an intermediate of the gas-phase protolysis IrClF5 + HCl → IrCl2F4 + HF, quartet, whose only reacting bonds are the old Ir-F and the new H-F
functional: ωB97M-V//ωB97X-D3(BJ)
remark: not checked against measurements; strong spin-orbit coupling is left out
H − H(separated reactants) at 298 K: 5.5 kJ mol⁻¹

indium aluminum nitride InAl₇N₈ in Cm, no. 8, Pt-on-In substitution (Pt(In)), ordered phase of the alloy
functional: DD-RSH-CAM
closest platinum–nitrogen distance, charge state 0: 2.07 Å
displacement of Pt from the lattice site in charge state 0: 0.04 Å
closest platinum–nitrogen distance, charge state -1: 2.10 Å
displacement of Pt from the lattice site in charge state -1: 0.26 Å
closest platinum–nitrogen distance, charge state -2: 2.06 Å
displacement of Pt from the lattice site in charge state -2: 0.48 Å

NiSi (nickel monosilicide) in Pnma, no. 62, substitutional Al-Al pair on Si sites, MnP-type structure, 96-site supercell, pair separation 3.28 Å, lattice-site separation 3.33 Å, 2 shared host neighbors
functional: RPBE on rescaled r²SCAN geometries
remark: not checked against measurements
binding energy Eb (positive values indicate an attractive interaction): -0.010 eV

monoclinic HfO2 in P21/c, vacancy of Hf next to a vacancy of O, on the O site with 3 Hf neighbours at a mean 2.08 Å, net spin 1 μB at charge -1 and 0 μB at charge -2
functional: r2SCAN
remark: one charge is never the lowest (negative U); from an extrapolated curve; such values missed their lab check
E_rel (q = -1, from the q = -2 geometry): 1.06 eV
Huang–Rhys factor for lattice relaxation after the charge-state change -2 → -1, evaluated in charge state -1: 33

Ir (iridium) in Fm3̄m, no. 225, decohesion at a (111) layer of interstitial hydrogen atoms, H areal density 5.21 nm⁻², i.e. 1 per 3 in-plane primitive cells, uncharged cell, interlayer spacing 2.22 Å at the cut
functional: PBEsol on rescaled r²SCAN geometries
change in relaxed work of separation per H atom (bulk-to-surface segregation energy, negative if embrittling): -1.43 eV
relative shift of the relaxed separation work from the pure-crystal value: -22.5 %

the reaction CH3OH* → CH2OH* + H* on Ru(0001) precovered with 9.8 CO per nm², 1.02 nm² cell
functional: rev-vdW-DF2
remark: this method missed its lab check on clean surfaces' barriers
activation barrier relative to the adsorbed reactant: 1.15 eV
reverse barrier referenced to the products adsorbed separately: 0.97 eV
transition-state energy relative to that on the clean surface, both referenced to the gas phase: 0.20 eV

α-alumina in R3̄c, no. 167, Mg–La defect pair (Mg(Al)–La(Al)), charge -1, atom: Al with 6 O at 1.79 to 1.99 Å, 2.8 Å from the defect
functional: r²SCAN ΔSCF
remark: such values missed their lab check, which had only other elements
Al 2p core-level binding energy shift from the defect-free crystal: -0.60 eV
initial-state component of the aluminum 2p XPS chemical shift, referenced to the defect-free host: -0.60 eV
screening contribution to the Al 2p binding-energy shift with respect to the pristine crystal: 0.00 eV

a-In-Ga-O (cation ratio In:Ga = 3:1), In atom (neighbours O at 2.08, 2.13, 2.14 and 2.16 Å; H at 1.85 Å; nearest metal In at 3.26 Å; 1.85 Å from the defect) at an O vacancy holding one H (charge +1; as H on metal; the missing O was bonded to 4 In; nearest metals In at 1.9 Å, In at 2.3 Å, In at 2.6 Å, In at 2.8 Å and In at 3.3 Å)
functional: r2SCAN
remark: such values missed their lab check, which had only other elements; a learned potential made the glass
¹¹⁵In C_Q: 205 MHz
EFG tensor asymmetry: 0.60

HfZrO₄ (HZO) in Pc, no. 7, La–F defect pair (La(Hf)–F(O)), chemically ordered alloy, most stable configuration at every charge state
functional: r2SCAN
remark: its two charges lie on unlike sites or axes; not checked against measurements
(-/0) charge transition level above the VBM: 4.43 eV
pressure coefficient of ε(0/-1) − EV: 17 meV/GPa
pressure coefficient of the energy separation from the (0/-1) level up to the CBM: -4 meV/GPa

single O adatom on the bare wurtzite ZnO(101̄0) surface
functional: r²SCAN+rVV10
shortest adatom–O bond length at the saddle point of the hop with the lowest activation energy: 1.51 Å
transition-state height above the clean surface's topmost atom, for the lowest-barrier hop: 0.53 Å
net Bader charge at the saddle point of the lowest-energy hopping path: -0.71 e
magnitude of the adatom's Hirshfeld spin moment at the transition state of the lowest-barrier hop: 0.00 Bohr magnetons

the gas-phase dissociative ionization e⁻ + MgCl(NEtMe) → Mg(NEtMe)⁺ (rearranged) + Cl + 2 e⁻
functional: B2GP-PLYP-D3(BJ)//ωB97X-D3(BJ)
remark: not checked against measurements
thermodynamic threshold (T = 0 K): 11.45 eV

a-InGaZnO₄ surface at a coverage of 6.9 OH/nm², band of the O-H stretch of OH bonded to Ga (one mode per cell) at the reacting site before the step O-H* + SiMe3(NMe2) → O-SiMe3* + HNMe2, 1.2 nm² supercell
functional: rev-vdW-DF2
remark: not checked against measurements; one small patch, and a learned potential made the glass
surface-normal component of the infrared intensity per cell: 3.9 km/mol

regular germanium-germanium bond near the interface of GeO₂ with (001) germanium (structural model 2), 0.0 Å into the Ge from interface 1, total charge 0, reaction: Ge-Ge + HF → Ge-F + H-Ge
functional: r2SCAN
remark: one path at one site in one model; may include a change elsewhere in the stack; the products have a lower arrangement; not checked against measurements
FS energy referenced to the separated reactants, neutral site and gas-phase HF: 0.34 eV

reaction MoO2(acac)2(g) + 3 Si2H6(g) → Mo(s) + 2 CH2CCHCCH(g) + 6 SiO(g) + 12 H2(g), acac: acetylacetonate
functional: optB88-vdW//rev-vdW-DF2
remark: this method missed its lab check, putting depositions too far uphill
reaction energy (electronic): 15.81 eV
reaction free energy at 200 °C with each gas at 1 bar: 3.91 eV
reaction free energy at 300 °C with each gas at 1 bar: 1.75 eV
reaction free energy at 400 °C with each gas at 1 bar: -0.40 eV

amorphous HfO₂ film on amorphous InGaZn₄O₇, Ga atom (bonded to 4 O at 1.85 to 1.87 Å; 3.8 Å from the defect's centre; 1.8 Å into the amorphous InGaZn4O7 from the interface) at an O vacancy with added 2 H (charge +4; 2.0 Å into the amorphous InGaZn4O7 from the interface) in a stack
functional: PBEsol ΔSCF on HSE06 geometries
remark: atoms' shifts narrowly missed their lab check; one small model of the interface; includes a wider rearrangement of the stack; the passivant doesn't stay bonded at the defect
defect-induced shift in the Ga 2p binding energy of the same atom: 0.90 eV
ΔEB^initial(Ga 2p) vs. the same atom without the defect: 1.00 eV
final-state relaxation contribution to the Ga 2p BE shift vs. the same atom with no defect: -0.10 eV

orthorhombic HfO₂(100) slab supported on non-crystalline SiO₂, Hf atom (bonded to 7 O at 2.00 to 2.30 Å; 3.0 Å from the defect's centre; 1.1 Å into the orthorhombic HfO2 from the interface) at interstitial H (charge +1; 1.4 Å into the amorphous SiO2 from the interface) in a stack
functional: HSE06 ΔSCF
remark: atoms' shifts narrowly missed their lab check; one small model of the interface; the frozen core made Hf's shifts 21% too large in test molecules
defect-induced shift in the Hf 4f binding energy of the same atom: 0.63 eV

gas-phase dissociative electron attachment e⁻ + Sc(tBu)Cl₂ → ScCl₂⁻ + tBu
functional: B2GP-PLYP-D3(BJ)//ωB97X-D3(BJ)
remark: not checked against measurements
thermodynamic threshold (T = 0 K): 1.17 eV

SiH₂I₂ on CH₃O-covered, Si-terminated NbSi₂(101̄2) (CH₃O coverage 7.8 nm⁻²), 1.53 nm² surface supercell
functional: rev-vdW-DF2
remark: this method missed its lab check on clean surfaces; the surface itself rearranges; it may split as it lands
energy of adsorption (negative = exothermic): -0.37 eV

a-In-Ga-O (cation ratio In:Ga = 1:2), O atom (bonded to 1 In and 2 Ga; 2.38 Å from the defect) at an O vacancy (charge +2; the missing O was bonded to 3 Ga; nearest metals Ga at 1.9 Å, Ga at 2.1 Å, Ga at 2.4 Å, Ga at 3.1 Å and In at 3.3 Å)
functional: HSE06 on r²SCAN geometries
remark: such values missed their lab check; a learned potential made the glass
¹⁷O C_Q: 4.39 MHz

α-cristobalite SiO2(101) with 4.9 single silanols per nm², reaction O-TaCl4* + AlEt3 → O-TaEtCl3* + AlEt2Cl (ligand swap with a co-reactant; following O-H* + TaCl5 → O-TaCl4* + HCl; the grafted Ta is bonded to one O and one OH of the surface), 1.63 nm² cell
functional: HSE06-D3(BJ)//r²SCAN+rVV10
remark: not checked against measurements
adsorption energy before reaction (negative if bound): -1.40 eV
reaction energy from separated reactants to separated products: -0.45 eV
reaction energy for the lowest-energy site found, between separated reactants and separated products: -0.56 eV
reaction energy from separated reactants to adsorbed products, before desorption: -1.87 eV
energy cost of desorbing the gaseous product from the surface: 1.42 eV

titanium aluminum nitride Ti₂AlN in P6₃/mmc, no. 194, MAX phase, uniaxial tension along [101̄0], all other stress components relaxed
functional: r2SCAN
Young's modulus E in the linear elastic regime: 304 GPa

bilayer of GaSe-type Ga2SSe (Se-Ga-Ga-S from the bottom) on ZrS2 in AbC CbbC stacking, stacking listed bottom to top, anions in uppercase, layers strained to a common in-plane lattice constant
functional: LDA
remark: not checked against measurements
energy relative to AbC AccA stacking: 62.91 meV per unit cell
spacing of the atomic planes bounding the van der Waals gap: 3.507 Å
electrostatic potential of the top vacuum region relative to the bottom one: 63.5 mV

Cu(P(CH3)3)Cp adsorbed on Al/Cu-terminated η2-CuAl(001) (axes b < c < a)
functional: detailed balance with unit sticking on r²SCAN+rVV10//rev-vdW-DF2
remark: the same calculation in rev-vdW-DF2 missed its lab check on binding energies
log10 of the desorption rate constant in s⁻¹ at 200 °C: -2.8
log10 of the desorption rate constant in s⁻¹ at 300 °C: 0.8
log10 of the desorption rate constant in s⁻¹ at 400 °C: 3.4

Ge-Si bond oxidation by H₂O₂ + NH₃ in water (SiGe, cluster model Ge(SiH₃)₃-SiH₃), stepwise oxidation mechanism, with 3 additional explicit waters, etchant as a preformed complex at 1 M
functional: LC-ωPBE-D3(BJ)/SMD//B3LYP-D4
remark: this method missed its lab check
ΔG of the product complex vs. separated reactants (25 °C): -364.6 kJ mol⁻¹

reaction Zr(CH3O)(MeCp)2(CH3)* → Zr(cyclo[C(CH3)CHCCHCH])(CH3O)(MeCp)(CH3)* + H* on Al-terminated D023-ZrAl3(110)
functional: optB88-vdW//rev-vdW-DF2
remark: this method puts whole depositions too far uphill
reaction energy with each species adsorbed separately: -0.39 eV

amorphous 1:3:2 indium-gallium-zinc oxide, O atom (bonded to 1 In, 1 Ga and 2 Zn; 3.59 Å from the defect) at interstitial H (charge -1; as a hydroxyl; nearest metals Zn at 2.4 Å, Ga at 2.4 Å, In at 2.7 Å, Zn at 2.8 Å and Zn at 2.8 Å)
functional: LAK on r²SCAN geometries
remark: such values missed their lab check; a learned potential made the glass; metals trap two of the electrons, and in HSE06 such forms are almost never as stable as charge +1
¹⁷O C_Q: -2.62 MHz

the aqueous equilibrium [Ge(C3H2O4)(OH)4]²⁻ + C3H4O4 ⇌ [Ge(C3H2O4)2(OH)2]²⁻ + 2 H2O, ligand, in any protonation state: malonate
functional: r²SCAN-D4/SMD//B3LYP-D4 with 12 explicit outer waters
remark: not checked against measurements, and ωB97M-V/SMD's mean absolute error on binding constants is 2.5 log units; a species often fell apart among outer waters
logarithmic equilibrium constant log K at 25 °C: 8.7

second transition state in the aqueous cleavage of the Si-Si bond of SiH(NH2)2-SiH3 (a cluster model of silicon-rich nitride) by water, 3 further explicit waters, in pure water, associative path; at this point: H transfer
functional: ωB97M-V/SMD//B3LYP-D4
WBI of the Si–Si bond to the leaving group: 0.91
central Si atomic charge (IAO): 1.14 e
charge of the departing Si atom in the intrinsic atomic orbital basis: 0.29 e

2H-aluminum nitride, Hf–C defect pair (Hf(Al)–C(N)), charge -1, spin 1/2, about Cs symmetry, nucleus: Al with 4 N at 1.85 to 1.90 Å, 5.32 Å from the atom with the most spin, mean of 2 alike
functional: HSE06
spin density integrated over the atom's Voronoi cell: 0.007 electrons
atomic s spin population ρs (PAW sphere): 0.003 electrons
PAW-sphere p spin population of the atom: 0.002 electrons
atomic d spin population ρd (PAW sphere): 0.001 electrons

Ge(100)-(2×1), with one SH and one H on each dimer, and every SH on the same side of the row, band of the Hf-N stretch of N bonded to two C and Hf (mixed with the rock of CH3 bonded to N; symmetric N-C stretch of CH3 bonded to N; 2 modes per cell) at the reacting site after the step S-H* + Hf(NMe2)4 → S-Hf(NMe2)3* + HNMe2, 1.3 nm² cell
functional: rev-vdW-DF2
remark: the product may have lower forms
intensity-weighted band center in the harmonic approximation: 529 cm-1

a-Ga-Zn-O (cation ratio Ga:Zn = 2:1), H atom (neighbours Ga at 1.57 Å (which has 3 O), Ga at 1.91 Å (4 O), Zn at 2.24 Å (3 O); nearest O at 2.47 and 2.57 Å; H at 2.18 Å) at an O vacancy holding two H (charge 0; as two H on metals; the missing O was bonded to 2 Ga and 1 Zn; nearest metals Ga at 1.7 Å, Zn at 1.8 Å, Ga at 2.1 Å, Ga at 3.0 Å and Ga at 3.3 Å)
functional: r2SCAN
remark: such values missed their lab check, which had only other elements; a learned potential made the glass
²H QCC (C_Q): 0.088 MHz
EFG tensor asymmetry: 0.04

amorphous 1:2:1 indium-gallium-zinc oxide, O atom (bonded to 2 In and 2 Ga at 1.87 to 2.38 Å), defect-free quenched configuration #5
functional: r2SCAN
remark: such values missed their lab check; a learned potential made the glass
¹⁷O C_Q: 2.47 MHz
EFG tensor asymmetry: 0.61